With r²SCAN, we obtain for PrP5O14 (space group P21/c) (remark: 4f levels left out) a calculated minimum direct band gap of 6.33 eV. Calculations on orthorhombic barium magnesium bismuth antimonide Ba2MgBiSb (space group Cmc21, no. 36) with HSE06 yield a calculated minimum direct band gap of 1.28 eV, a calculated SOC-corrected band gap of 0.82 eV and a calculated minimum vertical band gap in the presence of SOC of 0.91 eV.